{"formula": "Tl2NbIO6", "sg": "R3m", "xc": "DFT (PBEsol)", "max. Γ phonon freq. (computed cell) [cm⁻¹]": 837.6}
{"formula": "Sc3InN4", "sg": "P-43m", "xc": "DFT (PBEsol)", "max. Γ phonon freq. (computed cell) [cm⁻¹]": 614.5, "mixing enthalpy with respect to F-43m InN and F-43m ScN [meV per atom]": 0.979}
{"formula": "MnCdTe2 (manganese cadmium telluride)", "sg": "No. 115", "xc": "PET-OMat-S (machine-learned potential)", "max. Γ phonon freq. (computed cell) [cm⁻¹]": 178.4, "mixing enthalpy with respect to F-43m CdTe and F-43m MnTe [meV per atom]": -23.05}
{"formula": "AgNaSiTe4Zn", "sg": "No. 82", "xc": "r2SCAN meta-GGA", "max. Γ phonon freq. (computed cell) [cm⁻¹]": 347.5}